Calculated properties

With r²SCAN on HSE06 geometries, we obtain for a nearest-neighbor H(i)–Mg(Si) pair in 4H-SiC (4H polytype, charge 0, spin 1/2, on the quasi-cubic site of Si, about C1 symmetry, nucleus: C with 3 Si at 1.85 to 1.87 Å and 1 Mg at 2.07 Å, with the most spin) (remark: in a test radical the isotropic part was over 25% off the all-electron value) an isotropic HFCC for ¹³C of 63.3 MHz and a ¹³C anisotropic hyperfine parameter b (A∥ = a + 2b) of 40.6 MHz.